formula  system  functional  remark  stable charge state across the Si0.75Ge0.25 band gap [e]
Si0.75Ge0.25(001)/SiO2 interface with Si0.75Ge0.25 pseudomorphically strained to Si  Si dangling bond (backed by two Si and one Ge, a centre of the Pb family) with Al in place of the Si near the interface, 0.9 Å deep in Si0.75Ge0.25, measured from interface 1  HSE06  one site in one model; shallow levels aren't counted  0.00
B on Si's site with added H near the interface of pseudomorphic Si0.75Ge0.25 on Si(001)  7.5 Å into the Si from interface 1  TASK  one site in one model; shallow levels aren't counted  0.00
germanium interstitial (Ge_i) in the vicinity of the interface between HfO2/SiO2 and Si0.75Ge0.25(001) coherently strained to silicon  0.3 Å into the Si0.75Ge0.25 from interface 4, the lower (001) face of Si0.75Ge0.25 against SiO2, bonded to 3 Ge + 2 Si at charge +2, bonded to 1 Ge + 1 H + 1 Si at charge -1  TASK  one site in one model; shallow levels aren't counted; the defect moves or rebonds away from this site  0.00